Calculated properties

We ran hybrid DFT (HSE06) on the Be–C complex (Be_C–Cᵢ) in cubic diamond (C) (charge -1, spin 1/2, about C1 symmetry, nucleus: C with 4 C at 1.49 to 1.56 Å, 2.17 Å from the atom with the most spin) (remark: this charge is never the stable one) and found that its A_iso(¹³C) is 41.9 MHz, its b(¹³C) (where A∥ = a + 2b) is 4.17 MHz, its spin-up minus spin-down electron count in the atom's Voronoi cell is 0.035 electrons, its integrated s spin density inside the atomic PAW sphere is 0.006 electrons and its p contribution to the site's PAW-sphere spin magnetisation is 0.018 electrons.
When the Ga–C complex (Ga_Si–Cᵢ) in 4H-SiC (4H polytype, charge 0, spin 1/2, on the quasi-cubic site of Si, about Cs symmetry, nucleus: C with 4 Si at 1.86 to 1.90 Å, 3.02 Å from the atom with the most spin, mean of 2 alike) is calculated with hybrid DFT (HSE06), the A_iso(¹³C) is 11.4 MHz, the b(¹³C) (where A∥ = a + 2b) is 1.90 MHz, the spin-up minus spin-down electron count in the atom's Voronoi cell is 0.018 electrons, the integrated s spin density inside the atomic PAW sphere is 0.002 electrons and the p contribution to the site's PAW-sphere spin magnetisation is 0.009 electrons.